Computed values

orthorhombic Au8AgIn2 (Immm), (001) face, 17.7 Å film / optPBE-vdW / work function Φ: 4.77 eV
tetragonal ordered Ba0.5Sr0.5LaTi2O6 (I4/mmm) / DFT-PBEsol / cell volume per atom: 12.1 A^3/atom